{"compound": "hydroxylated monoclinic HfO2(-111), with 2.3 terminal OH and 2.3 bridging OH per nm²", "system": "O atom (in F4HMoO; bonded to H and Mo, and to Hf of the surface) of the adsorbed product of the step O-MoF5* + H2O → O-MoF4(OH)* + HF (earlier: MoF6 binds at O-H and loses F as HF), coverage 0.76 per nm²", "method": "r2SCAN+rVV10", "remark": "the product may have lower forms", "oxygen–hydrogen bond length [Å]": 0.96, "oxygen–molybdenum bond length [Å]": 2.01, "d(O–Hf_surf) [Å]": 2.26, "Δz above the uppermost heavy atom of the adsorbate-free surface [Å]": 0.4}
{"compound": "a-InGaO (In:Ga = 1:1)", "system": "O atom (bonded to 1 In and 2 Ga at 1.85 to 2.15 Å), pristine, quenched model 2", "method": "LAK on r2SCAN geometries", "remark": "such values missed their lab check; a learned potential made the glass", "nuclear quadrupole coupling constant C_Q of ¹⁷O [MHz]": 3.21}
{"compound": "the gas-phase dissociation Zr(MeCp)Me(OMe)⁻ → ZrMe(OMe)⁻ + MeCp", "method": "ωB97M-V//ωB97X-D3(BJ)", "remark": "not checked against measurements", "energy change on dissociation at 0 K [eV]": 4.15}
{"compound": "beta-Si₃N₄", "space_group": "P6₃/m", "system": "O on the N site next to P on the Si site, charge -1, spin 1/2, on the N site with 3 Si at a mean 1.73 Å, about C1 symmetry, nucleus: N with 3 Si at 1.72 to 1.74 Å, 3.03 Å from the atom with the most spin", "method": "HSE06", "remark": "this charge is never the stable one", "¹⁴N principal hyperfine coupling constant (smallest in magnitude) [MHz]": 2.93, "¹⁴N principal hyperfine coupling constant (middle by magnitude) [MHz]": 3.01, "¹⁴N hyperfine A-tensor eigenvalue with the largest absolute value [MHz]": 8.29, "core spin-polarisation contribution to the ¹⁴N Fermi contact term [MHz]": -1.58}
{"compound": "Si", "system": "substitutional Ba", "method": "r²SCAN", "distance between Ba and its nearest neighbor Si in the +1 charge state [Å]": 2.86, "Δr(Ba) from the lattice site, q = +1 [Å]": 1.19, "distance between Ba and its nearest neighbor Si in the 0 charge state [Å]": 2.88, "Δr(Ba) from the lattice site, q = 0 [Å]": 1.18, "distance between Ba and its nearest neighbor Si in the -1 charge state [Å]": 3.00, "Δr(Ba) from the lattice site, q = -1 [Å]": 1.14}
{"compound": "gaseous Hf(NCO)⁻", "system": "triplet, anion of: (isocyanato)hafnium", "method": "B2GP-PLYP-D3(BJ)//ωB97X-D3(BJ)", "remark": "the singlet is spin-contaminated, so the true gap is probably about twice this", "triplet-to-singlet electronic energy change [eV]": 0.20}
{"compound": "W_In + H near the a-Al₂O₃/bixbyite-In₂O₃(001) interface", "system": "6.6 Å away from interface 1, within the bixbyite In₂O₃", "method": "HSE06", "remark": "one site in one model; the passivant doesn't stay bonded at the defect; this method missed its lab check", "one third of the trace of the 183W hyperfine tensor A, atom with the most spin, charge state +2 [MHz]": -113.4}
{"compound": "Si-O cleavage by aqueous HF/HCl in a Si(OSiH₃)₂(OH)-OSiH₃ cluster representing SiO₂", "system": "associative mechanism, 3 additional explicit waters, preformed etchant complex at 1 mol/L", "method": "LC-ωPBE-D3(BJ)/SMD//B3LYP-D4", "remark": "this method missed its lab check; in ωB97M-V/SMD it lies below a neighboring minimum, so is no barrier from that side; a structure keeps a stray imaginary mode", "Gibbs free energy of TS3 (H transfer) relative to the separated reactants at 25 °C [kJ mol⁻¹]": 43.9}
{"compound": "vacuum-separated ZrO₂ (001) slab containing 12 cation planes and constructed from the non-centrosymmetric orthorhombic structure (space group Pca2_1)", "system": "polar axis [001], no adsorbates, faces labeled by the initial (as-cut) polarization direction", "method": "one-shot HSE06 on r2SCAN+rVV10 orbitals and geometries", "remark": "not checked against measurements", "total energy of the corresponding bulk phase relative to the bulk m-phase (P21/c) [meV per cation]": 62.4}
{"compound": "CH₃OH(ads) on Si-terminated TiSi₂(111), C54 phase", "method": "RPBE//rev-vdW-DF2", "remark": "the same calculation in rev-vdW-DF2 missed its lab check", "adsorption energy (negative values indicate binding) [eV]": 0.09, "E_form (ref. CH₄(g), H₂O(g), H₂(g)) [eV]": 1.38}
{"compound": "the gas-phase reaction SeH(SH) → Se + H2S", "method": "PBE0-D3(BJ)", "modulus of the imaginary harmonic frequency of the transition structure [cm⁻¹]": 828, "breaking Se-H bond length in the transition state [Å]": 1.910, "breaking Se-S bond length in the transition state [Å]": 2.299, "d(S-H) of the forming bond in the transition state [Å]": 1.430}
{"compound": "non-crystalline TaC", "system": "melted and then quenched", "method": "LDA on PBEsol geometries", "remark": "some light atoms bonded to each other; a learned potential made the glass", "DOS at E_F [states/(eV atom)]": 0.35, "energy above the Fm-3m crystal [eV/atom]": 0.617}
{"compound": "α-cristobalite SiO2(101) with 4.9 single silanols per nm²", "system": "etch step (*O)Si(CH3)3 + H2O(g) → *OH + Si(CH3)3(OH)(g) (H2O breaking the last Si-O back bond), 1.63 nm² cell", "method": "rev-vdW-DF2//r2SCAN+rVV10", "remark": "not checked against measurements", "reactant adsorption energy (negative if bound) [eV]": -0.61, "ΣE(isolated products) − ΣE(isolated reactants) [eV]": 0.41, "relative energy of the adsorbed product state (separated reactants = 0) [eV]": -0.47, "desorption energy of the gas-phase product [eV]": 0.88}
{"compound": "non-crystalline InGaZnO₄", "system": "O atom (bonded to 1 Ga and 3 Zn; 2.89 Å from the defect) at an O vacancy (charge +2; the missing O was bonded to 1 Ga and 2 Zn; nearest metals Zn at 2.0 Å, Zn at 2.0 Å, Ga at 2.6 Å, Ga at 2.9 Å and In at 3.7 Å)", "method": "r²SCAN", "remark": "such values missed their lab check; a learned potential made the glass; includes a lasting rearrangement of the glass", "nuclear quadrupole coupling constant C_Q of ¹⁷O [MHz]": -1.96, "EFG tensor asymmetry": 0.74}
{"compound": "gas-phase reaction GeMe3(OH) → GeMe3 + OH", "method": "CCSD(T)//PBE0-D3(BJ)", "remark": "not checked against measurements", "bond dissociation energy at 298 K (as an enthalpy) [kJ mol⁻¹]": 448.9}
{"compound": "interstitially incorporated Fe in amorphous SiO₂", "system": "q = +3 e, Fermi level in mid-gap, arithmetic mean over the global-minimum sites of the cells", "method": "r2SCAN+rVV10 on r2SCAN geometries", "remark": "not checked against measurements; a learned potential made the glass", "heat of solution relative to bulk Fe [eV]": 7.41, "E_sol (ref. free Fe atom) [eV]": 2.53}